{"compound": "amorphous Al2O3 with 7.2 OH per nm²", "system": "reaction O-H* + MoCl5 → O-MoCl4* + HCl at a full inhibitor layer of benzenethiol (bound by PhSH + OH* → C6H5S* + H2O; 2.7 per nm²), less one molecule per cell,, 1.11 nm² cell", "method": "r2SCAN+rVV10", "remark": "one patch of a glass that a learned potential made; the slab has a lower form", "reacting H-Cl distance at the transition state [Å]": 1.44, "reacting Mo-O distance at the transition state [Å]": 1.95, "reacting O-H distance at the transition state [Å]": 1.35, "reacting Mo-Cl distance at the transition state [Å]": 2.79}
{"compound": "clean ruthenium (0001) surface", "system": "reaction [C4H10O3P]H* + HfCl4 → [C4H10O3P]HfCl3* + HCl at a full inhibitor layer of butylphosphonic acid (bound by BuPO3H2 → PC4H10O3* + ½ H2; 5.7 per nm²), slab cell with a surface area of 1.57 nm²", "method": "r2SCAN+rVV10", "remark": "an unconfirmed saddle; the reference layer relaxed to a lower form", "reacting H-Cl distance at the transition state [Å]": 2.47, "reacting Hf-O distance at the transition state [Å]": 3.52, "reacting O-H distance at the transition state [Å]": 0.97, "reacting Hf-Cl distance at the transition state [Å]": 2.32}
{"compound": "amorphous SiO2 with 4.1 OH per 100 Å² of surface", "system": "reaction O-H* + MoO2Cl2 → O-MoO2Cl* + HCl at a full inhibitor layer of tris(dimethylamino)(methyl)silane (bound by SiMe(NMe2)3 + H* → SiC5H15N2* + C2H7N; 1.4 per nm²), less one molecule per cell,, slab cell with a surface area of 1.45 nm²", "method": "r2SCAN+rVV10", "remark": "one patch of a glass that a learned potential made; the slab has a lower form", "reacting H-Cl distance at the transition state [Å]": 1.56, "reacting Mo-O distance at the transition state [Å]": 2.13, "reacting O-H distance at the transition state [Å]": 1.20, "reacting Mo-Cl distance at the transition state [Å]": 3.20}
{"compound": "amorphous TiO2 with 4.1 OH per 100 Å² of surface", "system": "reaction O-H* + TiCl4 → O-TiCl3* + HCl at a full inhibitor layer of bis(dimethylamino)dimethylsilane (bound by SiMe2(NMe2)2 + H* → SiC4H12N* + C2H7N; 2.0 per nm²), less one molecule per cell,, slab cell with a surface area of 1.46 nm²", "method": "r2SCAN+rVV10", "remark": "one patch of a glass that a learned potential made", "reacting H-Cl distance at the transition state [Å]": 1.98, "reacting Ti-O distance at the transition state [Å]": 2.91, "reacting O-H distance at the transition state [Å]": 1.00, "reacting Ti-Cl distance at the transition state [Å]": 2.41}
{"compound": "hydroxylated ZrO2(-111) in the monoclinic phase, with 4.5 bridging OH/nm²", "system": "reaction O-H* + HfCl4 → O-HfCl3* + HCl at a full inhibitor layer of acetylacetone (enol) (bound by Hacac + OH* → C5H7O2* + H2O; 3.0 per nm²), less one molecule per cell,, slab cell with a surface area of 1.33 nm²", "method": "r2SCAN+rVV10", "remark": "the reference layer relaxed to a lower form", "reacting H-Cl distance at the transition state [Å]": 1.86, "reacting Hf-O distance at the transition state [Å]": 2.16, "reacting O-H distance at the transition state [Å]": 1.01, "reacting Hf-Cl distance at the transition state [Å]": 3.18}
{"compound": "W native oxide, modeled as a-WO3 with 4.1 OH/nm²", "system": "reaction O-H* + MoO2Cl2 → O-MoO2Cl* + HCl at a full inhibitor layer of butanethiol (bound by BuSH + OH* → C4H9S* + H2O; 4.1 per nm²), less one molecule per cell,, slab cell with a surface area of 1.46 nm²", "method": "r2SCAN+rVV10", "remark": "one patch of a glass that a learned potential made", "reacting H-Cl distance at the transition state [Å]": 1.45, "reacting Mo-O distance at the transition state [Å]": 1.96, "reacting O-H distance at the transition state [Å]": 1.30, "reacting Mo-Cl distance at the transition state [Å]": 3.14}
{"compound": "amorphous Si3N4 film surface with NH2 and NH site densities of 4.3 and 4.3 nm⁻², respectively", "system": "reaction [C2H4S2]H* + MoO2Cl2 → [C2H4S2]MoO2Cl* + HCl at a full inhibitor layer of 1,2-ethanedithiol (bound by ethanedithiol + NH2* → C2H5S2* + NH3; 3.4 per nm²), slab cell with a surface area of 1.16 nm²", "method": "r2SCAN+rVV10", "remark": "one patch of a glass that a learned potential made; the reference layer relaxed to a lower form; the slab has a lower form", "reacting H-Cl distance at the transition state [Å]": 1.42, "reacting Mo-S distance at the transition state [Å]": 2.53, "reacting S-H distance at the transition state [Å]": 1.81, "reacting Mo-Cl distance at the transition state [Å]": 2.90}
{"compound": "amorphous Ta2O5 with 4.7 OH per 100 Å² of surface", "system": "reaction O-H* + HfCl4 → O-HfCl3* + HCl at a full inhibitor layer of bis(dimethylamino)dimethylsilane (bound by SiMe2(NMe2)2 + H* → SiC4H12N* + C2H7N; 3.1 per nm²), less one molecule per cell,, slab cell with a surface area of 1.27 nm²", "method": "r2SCAN+rVV10", "remark": "one patch of a glass that a learned potential made; other bonds change too; the slab has a lower form", "reacting H-Cl distance at the transition state [Å]": 1.39, "reacting Hf-O distance at the transition state [Å]": 1.99, "reacting O-H distance at the transition state [Å]": 1.48, "reacting Hf-Cl distance at the transition state [Å]": 2.78}